Calculated properties

cubic MnCo in No. 221 | WC | near-Fermi-level density of states (DOS, window half-width ≈ 0.2 eV) 0.894 states/eV per atom | mean carrier speed at the Fermi energy 3.166 10⁵ m/s | degree of spin polarisation around EF 80.91 % | highest spin magnetic moment among all atomic sites 2.685 μ_B
tetragonal lead orthosilicate (Pb2SiO4) in No. 139 | PBE | E_f -1.62 eV per atom [expt.: Pb2SiO4 (phase not stated): formation enthalpy = -1363.1 kJ/mol (298 K)]
rhombohedral Ta5W2C7 in No. 166, biaxially strained by +2.25% in the (0001) plane, cell otherwise fixed | PBE | near-Fermi-level density of states (DOS, window half-width ≈ 0.4 eV) 0.385 states/eV per atom | energy relative to the unstrained structure 25.58 meV per atom | average in-plane stress (σxx + σyy)/2 (tensile > 0) 15.75 GPa
hexagonal cerium phosphate | TPSS | magnetization M 0.17 Bohr magnetons per atom
orthorhombic titanium orthosilicate (TiSiO4) in No. 65, under biaxial strain of +0.8% in the (010) plane | PBE | cell length a 6.346 Å | cell length b 6.351 Å | lattice parameter c 2.828 Å | ρ 4.078 g cm⁻³ | mean nearest-neighbour distance 1.852 Å | minimum first-shell coordination distance d_min of O 1.827 Å
tetragonal Cs2AgGaCl6 in No. 123 | PET-OMat-S (machine-learned potential) | minimum optical phonon frequency ω_min at the Γ point (imaginary modes negative) -157.5 cm-1
skutterudite PrFe4Sb12 | PBE | volume per atom 22.8 Å³ per atom
SnO2 in C2221 | MS2 (remark: doubtful) | reciprocal of the direction-averaged inverse hole effective mass 6.665 m_e
hexagonal MoReTe4 in No. 187, external pressure of 1 GPa | r2SCAN+rVV10 (remark: doubtful) | highest spin magnetic moment among all atomic sites 1.013 μ_B
orthorhombic ZrTiSi2 in No. 26 | PBE | near-Fermi-level density of states (DOS, window half-width ≈ 0.2 eV) 0.305 states/eV per atom
tetragonal AlGaB2As4 in No. 111 | WC | volume per atom 18.0 Å³ per atom
rock-salt LiCl in Fm-3m, +2% uniaxial strain along [111] | r2SCAN (remark: doubtful) | mean nearest-neighbour distance 2.570 Å | minimum first-shell coordination distance d_min of Cl 2.570 Å | distance from Cl to its farthest first-shell neighbor 2.570 Å
rhombohedral GeBiSbTe4 in No. 160 | PBEsol | cell length a 4.269 Å | lattice parameter c 39.60 Å | ρ 7.282 g cm⁻³ | mean nearest-neighbour distance 2.991 Å | minimum first-shell coordination distance d_min of Te 2.879 Å | distance from Te to its farthest first-shell neighbor 3.374 Å
rhombohedral MgCrPCl in No. 160 | PBE+D3(BJ) | ρ 3.167 g cm⁻³ | mean nearest-neighbour distance 2.489 Å | cell length a 3.698 Å | lattice parameter c 18.95 Å | Cr-site bond length averaged over the 3 nearest neighbours 2.356 Å
zincblende cadmium sulfide in No. 216, under biaxial strain of +2% in the (001) plane | PBE (remark: doubtful) | average electronic part of the relative permittivity 6.292 | directionally averaged long-wavelength refractive index 2.508 [expt.: unstrained CdS (hawleyite, F-43m): refractive index = 2.5 (at 589 nm); unstrained CdS (zincblende, F-43m): electronic permittivity = 5.27]
monoclinic Cd3ZnS4 in No. 6, under biaxial strain of +1% in the (001) plane | PBEsol | cell length a 7.080 Å | cell length b 4.062 Å | lattice parameter c 13.31 Å | ρ 4.675 g cm⁻³ | mean nearest-neighbour distance 2.442 Å | minimum first-shell coordination distance d_min of Cd 2.502 Å
monoclinic Ti7CoSi8 in No. 6 | LDA | near-Fermi-level density of states (DOS, window half-width ≈ 0.4 eV) 0.584 states/eV per atom
monoclinic GeSi9 in No. 8 | LDA | average electron effective mass 0.26 m_e
PdHg in P4/mmm, on the lattice of PdZn | revPBE | near-Fermi-level density of states (DOS, window half-width ≈ 0.2 eV) 0.294 states/eV per atom | mean carrier speed at the Fermi energy 9.283 10⁵ m/s
orthorhombic Pb3HfTi2O9 in No. 65 | LDA | volume per atom 12.4 Å³ per atom
tetragonal Pb2ZrSnO6 in No. 99 | optB88-vdW | reciprocal of the direction-averaged inverse hole effective mass 1.157 m_e
HfTi3C3N in R3m | GFN1-xTB (tight binding) (remark: without LO-TO splitting) | highest phonon wavenumber at q = 0 (without LO–TO splitting) 605 cm-1
monoclinic sodium plumbite (Na2PbO2) in No. 15 | r2SCAN | ρ 4.946 g cm⁻³ | mean nearest-neighbour distance 2.195 Å | cell length a 7.440 Å | cell length b 10.35 Å | lattice parameter c 6.018 Å | angle β between the conventional lattice vectors a and c 124.3 deg
Sn2Pt2SSe7 in P3m1 | PET-OMat-S (machine-learned potential) (remark: doubtful: it includes the strain energy of another functional's geometry) | E_f -0.34 eV per atom